DFT results

* a free-standing (001) film of 6 cation layers cut from polar orthorhombic (Pca21) HfO2, polar axis c, 1×2 cell, with 3 × (F⁻ added on the positive face and O replaced by F on the negative face) per 52 Å² cell: r²SCAN+rVV10 (remark: not checked against measurements; it may have no barrier to the lower form; only metastable) film-center polar displacement along the bulk polar direction divided by the bulk polar displacement 164 %, magnitude of the cation off-centring relative to the anions, parallel to the surface, at the centre of the film 0.037 Å, mid-film polar displacement δz (cations relative to anions, z toward the positive face) 0.470 Å
* a free-standing (100) film of 7 cation layers cut from polar orthorhombic (Pca21) ZrO2, polar axis c, bare: r²SCAN+rVV10 (remark: not checked against measurements) film-center polar displacement along the bulk polar direction divided by the bulk polar displacement 84 %, magnitude of the cation off-centring relative to the anions, parallel to the surface, at the centre of the film 0.242 Å, mid-film cation–anion polar displacement (out-of-plane magnitude) 0.000 Å
* a free-standing (011) film of 8 cation layers cut from polar orthorhombic (Pca21) Hf0.5Zr0.5O2, polar axis c, Hf and Zr in alternate planes, with 4 H2O taken up on each face and 1 × (H⁺ taken off on the positive face and H⁺ added on the negative face) per 37 Å² cell: r²SCAN+rVV10 (remark: not checked against measurements) film-center polar displacement along the bulk polar direction divided by the bulk polar displacement 105 %, magnitude of the cation off-centring relative to the anions, parallel to the surface, at the centre of the film 0.207 Å, mid-film polar displacement δz (cations relative to anions, z toward the positive face) 0.223 Å